Computed values

KH2S3 (P-1) was studied in derived from HSE06, and from the study of self-trapping (r2SCAN+rVV10, with the carrier's self-interaction removed), where its calculated band gap less the depth of the self-trapped hole's level equals 1.57 eV.
monoclinic Na$_{23}$In(CN$_{2}$)$_{12}$ (Cm) was studied in derived from HSE06, and from the study of self-trapping (r2SCAN, with the carrier's self-interaction removed), where its calculated band gap less the depth of the self-trapped hole's level equals 1.19 eV.